formula, space group, system, method, remark, result
Ti5Si, R32, "(10-11) surface, ending in half a plane of Ti over Ti and Ti and, on the other side, ending in half a plane of Ti over Ti and Si", r²SCAN, -, mean surface energy 2.27 J/m²; mean tensile surface stress averaged over directions 2.3 N/m
Y₂.₅Er₂.₅Si₃, P6₃/mcm, randomly mixed alloy, r²SCAN, -, formation energy -0.79 eV/atom
moganite (SiO₂), C2/c, "nitrogen substituting for oxygen, crystallographic site 8f, atomic coordinates (0.21, 0.43, 0.69)", r²SCAN with HSE06 band edges, -, zero phonon line (electron capture at charge 0) 4.05 eV; relaxation energy (electron capture at charge 0) 1.25 eV; mean phonon energy (electron capture at charge 0) 102 meV; lower bound on the Huang Rhys factor (electron capture at charge 0) 12.3; classical barrier to nonradiative capture (electron capture at charge 0) 1.56 eV; emission peak if radiative (electron capture at charge 0) 2.80 eV
Ni₄Hf₃Sb₄, I4̄2m, "(101) facet, top layer Sb, then Ni", r²SCAN, -, work function 4.47 eV
CaSr₂BN₃, P4/mmm, "lanthanum substituting for strontium, under the most favorable growth conditions for the defect", r²SCAN with HSE06 band edges, -, formation energy with Fermi level in mid gap 0.00 eV
B2S3, P21/c, "(102) surface, ending in B2S3 over B2S3", r²SCAN+rVV10, -, surface energy 0.13 J/m2
cotunnite-type CaH₂, -, "magnesium substituting for calcium, under the most favorable growth conditions for the defect", r²SCAN with HSE06 band edges, -, formation energy with Fermi level at valence band top (charge +2) -1.10 eV; formation energy with Fermi level at valence band top (charge 0) 0.99 eV
Ga₄Au₂YCa, Amm2, -, r²SCAN, -, nearest neighbours (Ga–Ga) 2.61 Å; nearest neighbours (Au–Ga) 2.71 Å; nearest neighbours (Ca–Au) 3.01 Å; nearest neighbours (Y–Au) 3.01 Å
BiSc₂Sb, P6₃/mmc, "(101̄1) facet, top layer half a layer of Sb, then Bi", r²SCAN+rVV10, -, tensile surface stress averaged over directions 0.2 N/m
Zn2Si2SbAs3, C2, Si on Zn's site, r²SCAN with HSE06 band edges, further charges may be stable, transition level above valence band (+2/+1) 0.76 eV; transition level below conduction band (+2/+1) 0.62 eV; transition level above valence band (+1/0) 0.98 eV; transition level below conduction band (+1/0) 0.40 eV
olivine-type ZnNa₂Cl₄, -, "(010) facet, top layer half a layer of Na, then Cl, from the bulk band edges", HSE, -, ionization energy 8.16 eV
ThAuSi, P-6m2, dilute Sn solute, r²SCAN, it replaces Si; with a chemical potential of -1.19 eV for the replaced atom, heat of solution from its element -0.54 eV
Ti0.875Ir0.125O2, Pbca, random alloy, r²SCAN, -, mixing energy 22.2 meV/atom; interaction parameter 0.608 eV per shared site; density 5.01 g/cm³; volume above Vegard's law 0.2 %
Sc₂S₃, C2/m, "hafnium substituting for scandium, 4g site at (0, 0.33, 0)", r²SCAN with HSE06 band edges, -, transition level above valence band (+1/0) 1.90 eV; transition level below conduction band (+1/0) 0.01 eV
chalcopyrite Ga₂AsP, I4̄2d, "vacancy on the arsenic sublattice, under the most favorable growth conditions for the defect", r²SCAN with HSE06 band edges, further charges may be stable, formation energy with Fermi level at valence band top (charge -3) 7.30 eV
ZnSeO₃, Pbca, "(010) facet, top layer O, then ZnO, from the bulk band edges", HSE, -, ionization energy 7.81 eV
RuSrO₃, I4/mcm, isolated As solute atom, r²SCAN, it replaces Ru, heat of solution at saturation 2.04 eV; change of volume -4.2 Å³ per solute atom
LuTlSe₂, R3̄m, "(101̄4) facet, top layer Se, then TlLu", r²SCAN+rVV10, -, tensile surface stress averaged over directions 0.5 N/m
W₅Nb, Cmmm, "(110) facet, top layer Nb, then W and, on the other side, top layer W, then W, W, W and W", r²SCAN, -, mean surface energy 3.64 J/m²; mean tensile surface stress averaged over directions 3.4 N/m
Ir₁₋ₓAlₓ (x = 0.746), Fm3̄m, randomly mixed alloy, r²SCAN, -, mixing energy -466.1 meV/atom; interaction parameter -2.460 eV per shared site; density 7.76 g/cm³; volume above Vegard's law -4.6 %
SnMgNa₂, P6₃/mmc, "(101̄0) facet, top layer half a layer of Mg, then Na₂Sn", r²SCAN, -, theoretical gap at face 0.16 eV
GaSb, F-43m, "Cl migration by the interstitial mechanism, zinc-blende, charge -1", HSE, -, migration barrier (in all three dimensions) 1.09 eV
CdNaAs, Pnma, lithium substituting for cadmium, HSE, -, transition level above valence band (0/-1) 0.02 eV; transition level below conduction band (0/-1) 0.22 eV
Li3TlTiS4, P-43m, Co on Li's site, r²SCAN+rVV10 with HSE06 band edges, further charges may be stable, emission width at 300 K (hole capture at charge 0) 0.31 eV
NaBS2O8, P2/c, "Ca on Na's site, in the growth that favours it most", r²SCAN with HSE06 band edges, -, formation energy with Fermi level in mid gap 1.69 eV
SnLa₂S₅, Pbam, "(100) facet, top layer S, then S and La", r²SCAN, -, outer atoms move out from slab middle (S) -0.08 Å
ζ-Fe2N-type W₂C, -, "migration of the tungsten vacancy, path: the easiest", r²SCAN on a learned potential's paths, -, migration barrier 2.69 eV
dolomite-type MgSnB₂O₆, -, "(011̄2) facet, top layer half a layer of O, then half a layer of B₂O₂, half a layer of O and MgSn", r²SCAN, -, filled surface states above valence top 0.52 eV; tensile surface stress averaged over directions 0.8 N/m
orthorhombic perovskite IrCaO₃, -, "neutral vacancy on the calcium sublattice, Ca-rich chemical potentials", r²SCAN, -, unrelaxed formation energy 7.76 eV; change of net moment 2.1 μB
SiS2-type BeI₂, -, copper substituting for beryllium, r²SCAN+rVV10 with HSE06 band edges, -, unpaired electrons (charge 0) 1; unpaired electrons (charge -1) 0.00
cubic In₂O₃, -, nitrogen-hydrogen pair (N_{O}–Hᵢ), HSE, -, metastable transition level above valence band (+3/+2) 1.10 eV; metastable transition level below conduction band (+3/+2) 1.50 eV; metastable transition level above valence band (+2/+1) 1.26 eV; metastable transition level below conduction band (+2/+1) 1.35 eV; metastable transition level above valence band (+1/0) 0.90 eV; metastable transition level below conduction band (+1/0) 1.70 eV
kyawthuite (BiSbO₄), -, vacancy on the antimony sublattice, r²SCAN with HSE06 band edges, -, transition level above valence band (+3/+2) 1.56 eV; transition level below conduction band (+3/+2) 2.74 eV; transition level above valence band (-2/-3) 2.09 eV; transition level below conduction band (-2/-3) 2.21 eV; transition level above valence band (-3/-5) 2.80 eV; transition level below conduction band (-3/-5) 1.49 eV